formula	case	theory	remark	E(singlet) − E(triplet) [eV]
gaseous V(vinyl)4⁻	triplet, anion of: tetravinylvanadium	B2GP-PLYP-D3(BJ)//ωB97X-D3(BJ)	the singlet is spin-contaminated, so the true gap is probably about twice this	0.56
gaseous CoCp(CO)(thf)	name: carbonyl(cyclopentadienyl)(tetrahydrofuran)cobalt	ωB97M-V//ωB97X-D3(BJ)	the singlet is spin-contaminated, so the true gap may differ much; a ground state's spin is unsure	0.34